Simulation summary

crystal; symmetry; functional; bulk modulus B [GPa]
BaYCuS3; Cmcm; r²SCAN; 58
Ba20Ta8O39; C2; r²SCAN; 96
Sc3TiNi8; R3m; r²SCAN; 166
CsHg5Cl11; C2/m; r2SCAN+rVV10; 16